conversion of Ta(NH)I4* to Ta(HI)NI3* on N-terminated ε-TaN(10-11) / RPBE//rev-vdW-DF2 (remark: this method puts whole depositions too far uphill) / ΔEr (each adsorbed species calculated separately): 1.22 eV